(1 1 0) tetragonal Bi2 Mg1 Ni2 Zr1 surface (space group #122), 10.9 Å film / HSE12s (remark: doubtful: the gap is so narrow that the bands may be crossed or inverted) / theoretical band-gap energy 0.14 eV
(101̄0) hexagonal Mn1 Se1 surface (space group #186), 10.8 Å film / DFT (r2SCAN) (remark: not the ground state) / surface formation energy 0.45 J m⁻²
rock-salt InAs (space group #225), substitutional N impurity at the As site, 1 in 16 / DFT (r2SCAN) (remark: doubtful) / substitution energy 1.34 eV
(0 1 0) monoclinic Al1 O3 Sc1 surface (space group #11), 8.1 Å film / MACE-MPA-0 (machine-learned potential) / surface formation energy 1.48 J m⁻²
Ga6AlP3As4 (space group Imm2), Zn substituting for Ga (site 1 of 6), 1 in 12 / DFT (r2SCAN) / unit-cell parameter a 3.931 angstrom / unit-cell parameter b 3.920 angstrom / c-axis lattice parameter 39.30 angstrom / mean dopant-site bond length (CN = 4) 2.409 angstrom / relative change in volume per atom -0.180 %
monoclinic Al1 Ni8 Zr3 (space group #8) / r2SCAN+rVV10 / DOS near EF (about ±0.4 eV) 0.719 states/eV per atom
cubic Cl6 Fr2 Na1 Tl1 (space group #225), neutral Na on the Tl site, 40-atom cell, from the pure elements / DFT-PBEsol (remark: doubtful: the cell's symmetry or starting geometry may have kept it from a lower structure) / formation energy E_f 1.72 eV
HfTiMoCu (space group P4mm), (110) surface, 4.6 Å film / hybrid DFT (HSE06) (remark: doubtful: it includes the strain energy of another functional's geometry) / surface formation energy 2.01 J m⁻²
orthorhombic Al1 Ca1 Pt1 (space group #62) / WC / DOS near EF (about ±0.4 eV) 0.508 states/eV per atom
triclinic As1 Ga6 P2 Sb3 (space group #1), neutral Ga vacancy (site 6 of 6), 24-atom cell, from the pure elements / PET-MAD-S 1.6 (machine-learned potential) / formation energy E_f 2.54 eV
TaW4Mo (space group P21/m) / DFT-PBEsol / frequency of the lowest Γ-point optical mode (negative values denote imaginary frequencies) 116.0 cm^-1
(1 1 1) cubic K2 Po1 surface (space group #225), 14.3 Å film / DFT (r2SCAN) / theoretical band-gap energy 2.10 eV
(1 0 0) monoclinic Nb1 W4 surface (space group #12), 19.4 Å film / r2SCAN+SOC / DOS near EF (about ±0.2 eV) 0.484 states/eV per atom
hexagonal Au2 Nb1 (space group #191), substitutional Sb impurity at the Nb site, 11.1% Sb / DFT (r2SCAN) / DOS near EF (about ±0.4 eV) 0.461 states/eV per atom
Ga4AlAs5 (space group Cm), (010) surface, 8.1 Å film / HSE06@PBE / theoretical band-gap energy 1.72 eV [lab value: Al0.2Ga0.8As (alloy, F-43m): band gap 1.7 eV (film, host layers of quantum well solar cell)]
tetragonal Cd1 Mg2 O4 Zn1 (space group #115), substitutional Ga impurity at the Zn site, 1 in 8 / hybrid DFT (HSE06) / theoretical max. energy gap near EF 2.748 eV / theoretical energy gap between occupied and unoccupied states 0.000 eV
rhombohedral Hf2 Mg2 Pt3 (space group #160), substitutional Pb impurity at the Mg site (13-fold site), 1 in 8 / DFT (LDA) / DOS near EF (about ±0.4 eV) 0.447 states/eV per atom
Cd2HgSSe2 (space group P3m1), Sb substituting for Se (next to 1 Cd and 3 Hg), 1 in 8 / GAM (remark: doubtful: the moment doesn't fit the electron count, so bands are partly filled on this k-mesh) / theoretical energy gap between occupied and unoccupied states 0.000 eV
tetragonal Br1 Cd1 Cl2 Cs1 (space group #123), substitutional S impurity at the Cl site, 1 in 12 / DFT (r2SCAN) / net spin magnetic moment per cell 1 μ_B / largest local spin magnetic moment μ_spin 0.703 μ_B
Ba2SbSnP (space group P21/m), (100) surface, 14.7 Å film / TM (remark: doubtful: it includes the strain energy of another functional's geometry) / surface formation energy 0.34 J m⁻²
trigonal Ba3 Hf2 O9 V1 (space group #164), neutral vanadium interstitial, 30-atom cell / DFT (LDA) (remark: doubtful) / DOS near EF (about ±0.4 eV) 0.259 states/eV per atom
CuMoO4-III (space group P-1), Hf substituting for Cu, 1 in 4 / LC-ωPBE (remark: not the ground state; doubtful) / theoretical max. energy gap near EF 4.508 eV
9R-BaRuO3 (space group R-3m), Sb substituting for Ru (site 1 of 2), 1 in 6 / HSE12s / DOS near EF (about ±0.4 eV) 0.317 states/eV per atom
cubic At1 K2 La1 O6 (space group #225) / DFT-PBEsol (remark: doubtful) / low-frequency dielectric constant 18.9